Calculated properties

Co1 Cu1, film with its surfaces parallel to the (11-20) planes, about 7 Å thick, with Ru for the outermost Co / GGA-PBEsol / magnetic moment: 0.84 μB/atom
FePdNi (Imm2) / GGA-PBEsol / magnetic moment: 1.23 μB/atom
Ba1 O6 Ru1 Sr1 Zr1 (F-43m) / revPBE / magnetic moment: 0.20 μB/atom
Bh-ordered CoPt (11-20), 6.7 Å film / GGA-PBEsol / magnetic moment: 1.16 μB/atom
cobalt (111) (Fm-3m), 4.1 Å film / DFT-LDA / magnetic moment: 1.66 μB/atom
Cr1 Hf1 N3 Ti1 (010) (Imm2), 6.5 Å film / vdW-DF-cx / magnetic moment: 0.41 μB/atom
Co1 Fe1 (010) (P21/m), 5.9 Å film / AM05 / magnetic moment: 2.25 μB/atom
Ni5 Pd1 (C2/m) / GGA-PBEsol / magnetic moment: 0.59 μB/atom
Ba2 O6 Ru1 Sn1 (Fm-3m) / r²SCAN / magnetic moment: 0.22 μB/atom
Co3 Pd4 (100) (C2/m), 10.5 Å film / DFT-LDA / magnetic moment: 1.00 μB/atom
Fe3 N1 V1 (P4/mmm) / r²SCAN (remark: doubtful) / magnetic moment: 1.18 μB/atom
MnCoSn2O6 (R3) / rSCAN (remark: not the ground state) / magnetic moment: 0.80 μB/atom
bcc Fe (Im-3m), (001) surface, 15.6 Å film / GGA-PBE / magnetic moment: 2.38 μB/atom
Co1 F4 Li1 (P21/c) / GGA-PBE (remark: not the ground state) / magnetic moment: 0.67 μB/atom
Se2 Te2 Ti1 V1 (Pm) / PBE+D3(BJ) / magnetic moment: 0.21 μB/atom
As1 Fe2 I1 (11-20) (P-6m2), 7.5 Å film / GGA-PBE / magnetic moment: 1.25 μB/atom